First-principles data

According to PBEsol+D3(BJ), NaLaTe2 (#166) (remark: without LO-TO splitting) has a highest zone-center phonon frequency of 167 cm-1.
According to r2SCAN, Cu2HgGeSe2Te2 (Fmm2) (-0.8% biaxial strain in the (010) plane) has a volume of 25.7 Å³/atom.